[r²SCAN] amorphous oxide of In and Ga in the atomic ratio 1:5, Ga atom (bonded to 4 O; 3.76 Å from the defect) at an O vacancy holding one H (charge +1; as H on metal; the missing O was bonded to 1 In and 2 Ga; nearest metals Ga at 1.7 Å, Ga at 1.8 Å, In at 2.6 Å, Ga at 3.3 Å and In at 3.7 Å) (remark: not checked against measurements; a learned potential made the glass; without the cell's charged background, about 0.2 eV higher per unit of positive charge; with the core hole its sign may differ): initial-state Ga 1s binding-energy shift (relative to its element's mean in the defect-free film) = 0.13 eV, initial-state Ga 1s binding-energy shift (relative to the same atom without the defect) = 0.06 eV
[r²SCAN] am-Ga2O3, Ga atom (bonded to 4 O; to 5 O without the defect; 2.18 Å from the defect) at an O vacancy holding one H (charge +1; as H on metal; the missing O was bonded to 3 Ga; nearest metals Ga at 1.9 Å, Ga at 1.9 Å, Ga at 2.2 Å, Ga at 3.2 Å and Ga at 3.4 Å) (remark: not checked against measurements; a learned potential made the glass; without the cell's charged background, about 0.2 eV higher per unit of positive charge; with the core hole its sign may differ): initial-state Ga 1s binding-energy shift (relative to its element's mean in the defect-free film) = 0.80 eV, initial-state Ga 1s binding-energy shift (relative to the same atom without the defect) = 0.68 eV
[r²SCAN] In-Ga-Zn oxide (amorphous, 2:3:1 metal atomic ratio), Ga atom (bonded to 4 O; 3.84 Å from the defect) at an O vacancy holding one H (charge -1; as H on metal; the missing O was bonded to 1 In and 2 Ga; nearest metals In at 1.8 Å, Ga at 1.8 Å, Ga at 2.4 Å, Zn at 2.8 Å and In at 2.9 Å) (remark: not checked against measurements; a learned potential made the glass; metals trap two of the electrons, and in HSE06 such forms are almost never as stable as charge +1; without the cell's charged background, about 0.2 eV higher per unit of positive charge; with the core hole its sign may differ): initial-state Ga 1s binding-energy shift (relative to its element's mean in the defect-free film) = 0.06 eV, initial-state Ga 1s binding-energy shift (relative to the same atom without the defect) = -0.04 eV
[r²SCAN] amorphous InGaZnO4, Ga atom (with a share of the trapped electrons; neighbours O at 1.92, 1.93 and 1.97 Å; nearest metal Zn at 2.63 Å; 1.55 Å from the defect) at an O vacancy holding one H (charge -1; as H on metal; the missing O was bonded to 1 In, 2 Ga and 1 Zn; nearest metals Ga at 1.5 Å, Zn at 1.7 Å, In at 2.4 Å, Ga at 2.5 Å and Ga at 2.9 Å) (remark: not checked against measurements; a learned potential made the glass; it may ionize in a larger cell; metals trap two of the electrons, and in HSE06 such forms are almost never as stable as charge +1; without the cell's charged background, about 0.2 eV higher per unit of positive charge; with the core hole its sign may differ): initial-state Ga 1s binding-energy shift (relative to its element's mean in the defect-free film) = 0.13 eV, initial-state Ga 1s binding-energy shift (relative to the same atom without the defect) = -0.05 eV
[r²SCAN] amorphous oxide of Ga and Zn in the atomic ratio 1:1, Ga atom (bonded to 4 O; 2.52 Å from the defect) at an O vacancy (charge +2; the missing O was bonded to 3 Ga; nearest metals Ga at 1.8 Å, Ga at 2.2 Å, Ga at 2.5 Å, Zn at 2.9 Å and Zn at 3.8 Å) (remark: not checked against measurements; a learned potential made the glass; includes a lasting rearrangement of the glass; without the cell's charged background, about 0.2 eV higher per unit of positive charge; with the core hole its sign may differ): initial-state Ga 1s binding-energy shift (relative to its element's mean in the defect-free film) = -0.05 eV, initial-state Ga 1s binding-energy shift (relative to the same atom without the defect) = 0.05 eV
[r²SCAN] amorphous Ga-Zn oxide (Ga:Zn = 5:1), Ga atom (bonded to 4 O; to 5 O without the defect; 3.69 Å from the defect) at an O vacancy with one H 3.9 Å away (charge -1; as H on metal; the missing O was bonded to 2 Ga and 2 Zn; the metals nearest to the vacant site are Ga at 1.4 Å, Ga at 1.7 Å, Ga at 2.1 Å, Ga at 3.0 Å and Ga at 3.6 Å) (remark: not checked against measurements; a learned potential made the glass; metals trap two of the electrons; without the cell's charged background, about 0.2 eV higher per unit of positive charge; with the core hole its sign may differ): initial-state Ga 1s binding-energy shift (relative to its element's mean in the defect-free film) = 0.42 eV, initial-state Ga 1s binding-energy shift (relative to the same atom without the defect) = 0.23 eV
[r²SCAN] In-Ga-Zn oxide (amorphous, 1:4:1 metal atomic ratio), Ga atom (bonded to 5 O; 3.86 Å from the defect) at an O vacancy holding one H (charge +1; as H on metal; the missing O was bonded to 3 Ga and 1 Zn; nearest metals Ga at 1.8 Å, Ga at 2.0 Å, Ga at 2.4 Å, Zn at 2.6 Å and Ga at 3.6 Å) (remark: not checked against measurements; a learned potential made the glass; without the cell's charged background, about 0.2 eV higher per unit of positive charge; with the core hole its sign may differ): initial-state Ga 1s binding-energy shift (relative to its element's mean in the defect-free film) = 0.00 eV, initial-state Ga 1s binding-energy shift (relative to the same atom without the defect) = -0.02 eV
[r²SCAN] In-Ga-Zn oxide (amorphous, 2:1:2 metal atomic ratio), Ga atom (bonded to 4 O; 3.55 Å from the defect) at interstitial H (charge -1; as a hydroxyl; nearest metals Zn at 2.4 Å, Zn at 2.5 Å, In at 2.7 Å, In at 2.9 Å and In at 3.0 Å) (remark: not checked against measurements; a learned potential made the glass; it may ionize in a larger cell; metals trap two of the electrons, and in HSE06 such forms are almost never as stable as charge +1; includes a lasting rearrangement of the glass; without the cell's charged background, about 0.2 eV higher per unit of positive charge; with the core hole its sign may differ): initial-state Ga 1s binding-energy shift (relative to its element's mean in the defect-free film) = 0.04 eV, initial-state Ga 1s binding-energy shift (relative to the same atom without the defect) = -0.09 eV
[r²SCAN] amorphous In-Ga oxide (In:Ga = 1:2), Ga atom (bonded to 5 O; to 4 O without the defect; 2.13 Å from the defect) at an O vacancy holding one H (charge -1; as H on metal; the missing O was bonded to 3 Ga; nearest metals Ga at 1.9 Å, Ga at 2.1 Å, Ga at 2.4 Å, Ga at 2.7 Å and Ga at 3.4 Å) (remark: not checked against measurements; a learned potential made the glass; it may ionize in a larger cell; metals trap two of the electrons, and in HSE06 such forms are almost never as stable as charge +1; without the cell's charged background, about 0.2 eV higher per unit of positive charge; with the core hole its sign may differ): initial-state Ga 1s binding-energy shift (relative to its element's mean in the defect-free film) = 0.27 eV, initial-state Ga 1s binding-energy shift (relative to the same atom without the defect) = 0.07 eV
[r²SCAN] In-Ga-Zn oxide (amorphous, 1:2:1 metal atomic ratio), Ga atom (neighbours O at 1.82, 1.82, 1.85 and 1.86 Å; nearest metal Zn at 2.89 Å), quenched structure 8, no defects (remark: not checked against measurements; a learned potential made the glass): initial-state Ga 1s binding-energy shift (relative to its element's mean in the defect-free film) = -0.30 eV
[r²SCAN] amorphous oxide of Ga and Zn in the atomic ratio 1:2, Ga atom (bonded to 3 O; to 4 O without the defect; 2.06 Å from the defect) at an O vacancy (charge 0; the missing O was bonded to 3 Ga and 1 Zn; nearest metals Ga at 1.6 Å, Ga at 1.7 Å, Ga at 2.1 Å, Zn at 2.4 Å and Ga at 3.1 Å) (remark: not checked against measurements; a learned potential made the glass; with the core hole its sign may differ): initial-state Ga 1s binding-energy shift (relative to its element's mean in the defect-free film) = 0.78 eV, initial-state Ga 1s binding-energy shift (relative to the same atom without the defect) = 0.55 eV
[r²SCAN] In-Ga-Zn oxide (amorphous, 4:2:3 metal atomic ratio), Ga atom (bonded to 5 O; 3.71 Å from the defect) at an O vacancy holding one H (charge -1; as H on metal; the missing O was bonded to 2 In and 2 Zn; nearest metals In at 1.7 Å, In at 2.1 Å, Zn at 2.3 Å, Zn at 2.3 Å and In at 3.2 Å) (remark: not checked against measurements; a learned potential made the glass; metals trap two of the electrons, and in HSE06 such forms are almost never as stable as charge +1; without the cell's charged background, about 0.2 eV higher per unit of positive charge; with the core hole its sign may differ): initial-state Ga 1s binding-energy shift (relative to its element's mean in the defect-free film) = 0.13 eV, initial-state Ga 1s binding-energy shift (relative to the same atom without the defect) = 0.11 eV
[r²SCAN] amorphous Ga-Zn oxide (Ga:Zn = 2:1), Ga atom (neighbours O at 1.82, 1.83, 1.84 and 2.05 Å; nearest metal Ga at 3.01 Å; 2.62 Å from the defect) at an O vacancy (charge +2; the missing O was bonded to 2 Ga and 1 Zn; nearest metals Zn at 1.8 Å, Ga at 2.1 Å, Ga at 2.6 Å, Zn at 3.0 Å and Ga at 3.3 Å) (remark: not checked against measurements; a learned potential made the glass; without the cell's charged background, about 0.2 eV higher per unit of positive charge; with the core hole its sign may differ): initial-state Ga 1s binding-energy shift (relative to its element's mean in the defect-free film) = 0.41 eV, initial-state Ga 1s binding-energy shift (relative to the same atom without the defect) = 0.56 eV
[r²SCAN] amorphous In-Ga oxide (In:Ga = 3:1), Ga atom (bonded to 4 O; 3.91 Å from the defect) at an O vacancy with one H 2.6 Å away (charge -1; as H on metal; the missing O was bonded to 3 In; the metals nearest to the vacant site are In at 1.6 Å, In at 2.2 Å, In at 2.5 Å, In at 2.8 Å and Ga at 3.0 Å) (remark: not checked against measurements; a learned potential made the glass; it may ionize in a larger cell; metals trap two of the electrons, and in HSE06 such forms are almost never as stable as charge +1; without the cell's charged background, about 0.2 eV higher per unit of positive charge; with the core hole its sign may differ): initial-state Ga 1s binding-energy shift (relative to its element's mean in the defect-free film) = 0.06 eV, initial-state Ga 1s binding-energy shift (relative to the same atom without the defect) = 0.10 eV
[r²SCAN] In-Ga-Zn oxide (amorphous, 3:2:1 metal atomic ratio), Ga atom (bonded to 4 O; 2.36 Å from the defect) at interstitial H (charge +1; as a hydroxyl; nearest metals Ga at 2.4 Å, Ga at 2.6 Å, Ga at 2.6 Å, In at 2.6 Å and In at 2.9 Å) (remark: not checked against measurements; a learned potential made the glass; without the cell's charged background, about 0.2 eV higher per unit of positive charge; with the core hole its sign may differ): initial-state Ga 1s binding-energy shift (relative to its element's mean in the defect-free film) = 0.30 eV, initial-state Ga 1s binding-energy shift (relative to the same atom without the defect) = 0.09 eV
[r²SCAN] amorphous oxide of In and Ga in the atomic ratio 2:1, Ga atom (bonded to 5 O; 3.38 Å from the defect) at an O vacancy holding one H (charge +1; as H on metal; the missing O was bonded to 2 In and 2 Ga; nearest metals Ga at 1.8 Å, In at 2.2 Å, Ga at 2.3 Å, In at 2.4 Å and Ga at 3.4 Å) (remark: not checked against measurements; a learned potential made the glass; the structure isn't a minimum in HSE06; without the cell's charged background, about 0.2 eV higher per unit of positive charge; with the core hole its sign may differ): initial-state Ga 1s binding-energy shift (relative to its element's mean in the defect-free film) = 0.11 eV, initial-state Ga 1s binding-energy shift (relative to the same atom without the defect) = 0.06 eV
[r²SCAN] In-Ga-Zn oxide (amorphous, 2:1:3 metal atomic ratio), Ga atom (bonded to 4 O; 3.99 Å from the defect) at an O vacancy (charge 0; the missing O was bonded to 1 In, 1 Ga and 2 Zn; nearest metals Zn at 1.6 Å, Zn at 1.6 Å, In at 2.0 Å, Ga at 2.3 Å and Zn at 3.3 Å) (remark: not checked against measurements; a learned potential made the glass; with the core hole its sign may differ): initial-state Ga 1s binding-energy shift (relative to its element's mean in the defect-free film) = -0.53 eV, initial-state Ga 1s binding-energy shift (relative to the same atom without the defect) = -0.07 eV
[r²SCAN] In-Ga-Zn oxide (amorphous, 3:1:2 metal atomic ratio), Ga atom (bonded to 4 O; to 5 O without the defect; 2.00 Å from the defect) at an O vacancy (charge +2; the missing O was bonded to 1 In, 1 Ga and 1 Zn; nearest metals Zn at 1.8 Å, Ga at 2.0 Å, In at 2.6 Å, In at 3.3 Å and In at 3.4 Å) (remark: not checked against measurements; a learned potential made the glass; the structure isn't a minimum in HSE06; without the cell's charged background, about 0.2 eV higher per unit of positive charge; with the core hole its sign may differ): initial-state Ga 1s binding-energy shift (relative to its element's mean in the defect-free film) = 0.32 eV, initial-state Ga 1s binding-energy shift (relative to the same atom without the defect) = 0.24 eV
[r²SCAN] In-Ga-Zn oxide (amorphous, 1:1:2 metal atomic ratio), Ga atom (with a share of the trapped electrons; neighbours O at 1.86, 1.94 and 2.00 Å; nearest metal Zn at 2.47 Å; 1.85 Å from the defect) at an O vacancy (charge 0; the missing O was bonded to 2 Ga and 1 Zn; nearest metals Zn at 1.5 Å, Ga at 1.8 Å, Ga at 2.1 Å, Zn at 3.1 Å and Zn at 3.3 Å) (remark: not checked against measurements; a learned potential made the glass; includes a lasting rearrangement of the glass; with the core hole its sign may differ): initial-state Ga 1s binding-energy shift (relative to its element's mean in the defect-free film) = 0.11 eV, initial-state Ga 1s binding-energy shift (relative to the same atom without the defect) = -0.26 eV